Computed values

Compound	Case	Theory	Remark	Result
a Si dangling bond (backed by two O and one Si) with B in place of the Si near the interface of SiO2 on Si(111)	1.4 Å into the amorphous SiO2 from interface 1	HISS	one site in one model; one charge is only metastable; includes a wider rearrangement of the stack; its depth differs with its charge; the same calculation in HSE06 missed its lab check	thermodynamic transition level ε(+2/0) relative to the Si valence band maximum -0.70 eV
V_N carrying 2 extra H atoms near the Si3N4/Si(001) heterointerface	in the amorphous Si3N4, 2.1 Å away from interface 1	HISS	one site in one model; one charge is only metastable; the passivant doesn't stay bonded at the defect; the same calculation in HSE06 missed its lab check	thermodynamic transition level ε(+2/+1) relative to the Si valence band maximum -0.81 eV
O interstitial near the interfaces of HfO2 on SiO2 on Si(001)	0.1 Å into the amorphous SiO2 from interface 2, the first interface of SiO2 with HfO2, bonded to 1 Hf + 1 O + 1 Si at charge 0, bonded to 1 Hf + 1 Si at charge -2	r2SCAN	one site in one model; one charge is only metastable; the defect moves or rebonds away from this site; its depth differs with its charge; the same calculation in HSE06 missed its lab check	thermodynamic transition level ε(0/-2) relative to the Si valence band maximum -1.76 eV; thermodynamic transition level ε(-1/-2) relative to the Si valence band maximum -2.63 eV
regular Si-Si bond with added NH near the interface of Si4O5N2 on Si(001)	in the amorphous Si4O5N2, 0.1 Å away from interface 2	HISS	one site in one model; one charge is only metastable; a lower structure may be missing; the passivant doesn't stay bonded at the defect; the defect moves or rebonds away from this site; the same calculation in HSE06 missed its lab check	thermodynamic transition level ε(+2/0) relative to the Si valence band maximum -0.42 eV; thermodynamic transition level ε(+1/0) relative to the Si valence band maximum -1.21 eV